1. orthorhombic Pb4S3Te (Cmmm): MACE-MPA-0 (machine-learned potential) ω_max(Γ) of the simulation cell 183.4 cm⁻¹
2. rhombohedral C3Mo2Nb3Ti (R3): HSE heat of formation -0.53 eV atom⁻¹
3. trigonal Si3Sn (P3m1), P = 1 GPa: GGA-PBEsol cell volume per atom 22.9 Å³/atom
4. cubic Bi3In4Sb (P-43m): r²SCAN bulk modulus B0 38 GPa
5. monoclinic Cr5Ti (C2/m): r²SCAN (remark: without LO-TO splitting) maximum zone-center phonon frequency (no LO-TO splitting) 364 cm⁻¹
6. monoclinic BeMg2O3 (Cc): MACE-MPA-0 (machine-learned potential) bulk modulus B0 135 GPa
7. cubic Al2Ni (Fm-3m): LDA mean density of states in a window of roughly ±0.4 eV centred on EF 0.439 states/eV per atom, ω_max(Γ) of the simulation cell 344.4 cm⁻¹
8. SnGeO4 (Cmmm): PET-OMAD-S (machine-learned potential) Voigt–Reuss–Hill shear modulus 101.8 GPa, Young's modulus E in the Hill approximation 262.2 GPa, ν (Hill average) 0.288, longitudinal wave velocity of the polycrystalline aggregate 7.219 km/s, polycrystalline transverse sound velocity 3.939 km/s, θD from elastic constants 592.3 K
9. tetragonal Cu2HfMgTe4 (I-42m), (001) in-plane biaxial strain of -3%: GGA-PBEsol frequency of the lowest Γ-point optical mode (negative values denote imaginary frequencies) 35.10 cm⁻¹
10. Ru3PtNi2 (P3m1): r²SCAN C13 174.4 GPa, C33 395.5 GPa, C44 93.17 GPa, largest atomic spin magnetic moment 0.988 μB, ν (Hill average) 0.307, longitudinal wave velocity of the polycrystalline aggregate 5.690 km/s
11. tetragonal Al4CuTa (P4/mmm): MACE-MPA-0 (machine-learned potential) (remark: without LO-TO splitting) maximum zone-center phonon frequency (no LO-TO splitting) 303 cm⁻¹
12. monoclinic Br2ClHK4 (P2/m): GGA-PBEsol calculated band gap 3.76 eV
13. tetragonal AuH5Rb2 (I4mm): PET-OMAD-S (machine-learned potential) bulk modulus B0 12 GPa
14. Hf2Ge (I4/mcm): HISS+SOC cell volume per atom 19.1 Å³/atom
15. tetragonal BiGaPt2Zr2 (I-42d): GGA-PBEsol frequency of the lowest Γ-point optical mode (negative values denote imaginary frequencies) 81.91 cm⁻¹
16. triclinic Ga2MgSeTe3 (P1): GGA-PBEsol directional harmonic mean hole mass ⟨1/mh*⟩⁻¹ 0.314 m_e, Voigt–Reuss–Hill shear modulus 16.10 GPa, Young's modulus E in the Hill approximation 40.98 GPa, ν (Hill average) 0.273, longitudinal wave velocity of the polycrystalline aggregate 3.218 km/s